Formula	Symmetry	Functional	Result
tantalum phosphide Ta<sub>2</sub>P<sub>5</sub>	Pnma, orthorhombic	DFT (r2SCAN)	ε<sub>2</sub>^inter(0.5 eV) 35; ε<sub>2</sub>^inter(0.75 eV) 17; ε<sub>2</sub>^inter(1 eV) 11; ε<sub>2</sub>^inter(1.25 eV) 9.7; ε<sub>2</sub>^inter(1.5 eV) 11; ε<sub>2</sub>^inter(2 eV) 14
francium rubidium oxide FrRbO<sub>2</sub>	C2/c, monoclinic	hybrid DFT (HSE06)	calculated band gap 3.0 eV
Tb-Cu-In compound TbCuIn	P-62m, hexagonal	DFT (r2SCAN)	volume-specific absorption cross-section σ<sub>abs</sub>/V of a small sphere in H₂O (400–700 nm) 16 μm²/μm³; volume-specific absorption cross-section σ<sub>abs</sub>/V of a small sphere in H₂O (700–1350 nm) 5.0 μm²/μm³
magnesium titanium sulfide MgTi<sub>4</sub>S<sub>8</sub>	R-3m, rhombohedral	DFT (r2SCAN)	electric field gradient V<sub>zz</sub> at Mg -0.23 ×10²¹ V/m²; (V<sub>xx</sub> − V<sub>yy</sub>)/V<sub>zz</sub> at the Mg site 0.00; absolute value of the nuclear quadrupole coupling constant of magnesium 1.13 MHz; highest Mg NQR frequency 0.339 MHz